Simulation summary

intermetallic Ag$_{14}$GaSn (Amm2, #38), V$_{\mathrm{Ag}}$[0] (site 1 of 7), supercell size: 32 atoms | HISS | DOS near E$_{F}$ (about ±0.4 eV) 0.249 states/eV per atom
Sr$_{2}$NiPoO$_{6}$ (C2/m, #12), V$_{\mathrm{Sr}}$[0], supercell size: 30 atoms | GGA-PBEsol | calculated E$_{gap}$ (HOMO-LUMO) 0.000 eV
intermetallic LaScNi$_{2}$Ga$_{2}$ (P$\bar{3}$m1, #164), V$_{\mathrm{Sc}}$[0], supercell size: 24 atoms | r²SCAN | DOS near E$_{F}$ (about ±0.4 eV) 0.761 states/eV per atom
Li2BaCaP2 (P-3m1) | r²SCAN | calculated width of the largest electronic gap close to E$_{F}$ 1.056 eV | calculated E$_{gap}$ (HOMO-LUMO) 1.056 eV
gadolinium copper oxide (GdCuO$_{3}$) (Pnma, #62) | HISS | largest on-site spin moment 6.939 Bohr magnetons
(11$\bar{2}$0)-oriented Ca$_{2}$Cu$_{2}$PAs surface (P$\bar{6}$m2, #187), d$_{slab}$ = 4.1 Å | r²SCAN | ionization potential 3.90 eV
intermetallic Fe$_{2}$CoNi (R3m, #160) | r²SCAN | DOS near E$_{F}$ (about ±0.2 eV) 0.828 states/eV per atom | mean Fermi speed 3.136 10⁵ m/s | spin polarization ratio near the Fermi energy -68.14 % | largest on-site spin moment 2.869 Bohr magnetons
intermetallic RuAg$_{2}$Zn$_{5}$ (Fmmm, #69), V$_{\mathrm{Ru}}$[0], supercell size: 32 atoms | PBEsol+DMFT | largest persistent d-electron local moment in the paramagnet 0.114 Bohr magnetons | largest unscreened (instantaneous) d-shell local moment 1.323 Bohr magnetons
Pb₂HgSnTe₃Se (Pm) | HSE06 (remark: doubtful: the cells may differ in a second way, such as a distortion that only some of them made, so their differences needn't come from the stated change) | calculated VBM–CBM gap 0.32 eV
magnesium tin phosphide (MgSnP) (R$\bar{3}$m, #166) | rVV10 | DOS near E$_{F}$ (about ±0.2 eV) 0.037 states/eV per atom
(010)-oriented InGaPAs surface (Pmm2, #25), d$_{slab}$ = 18.3 Å | HSE06 | ionization potential 5.26 eV
barium calcium zinc telluride (BaCaZnTe$_{3}$) (Cmcm, #63), V$_{\mathrm{Ba}}$[0], 36 atoms per supercell, pure elements as reference | r2SCAN+rVV10 (remark: doubtful: it includes the strain energy of another functional's geometry) | formation energy 6.30 eV
GeSi$_{5}$ (P$\bar{6}$m2, #187), As$_{\mathrm{Si}}$ (site 2 of 5), 1 in every 40 substituted | r2SCAN+rVV10 (remark: doubtful: it includes the strain energy of another functional's geometry) | substitution energy E$_{sub}$ 0.42 eV
delafossite copper gallium oxide (R$\bar{3}$m, #166), vanadium-for-gallium substitution, V doping level: 14.3% | r²SCAN | total spin magnetic moment of the cell 2 Bohr magnetons | largest on-site spin moment 1.854 Bohr magnetons | median optical transition energy 5.193 eV
Fe3Co3NiPt (C2/m) | EAM (force field) | v$_{t}$ (polycrystal) 2.110 km s⁻¹ | θ$_{D}$^el 313.9 K
B$_{5}$N$_{3}$P$_{2}$ (Imm2, #44), B$_{\mathrm{P}}$[0], 70 atoms per supercell, pure elements as reference | MACE-MPA-0+D3(BJ) (machine-learned potential) | formation energy 0.45 eV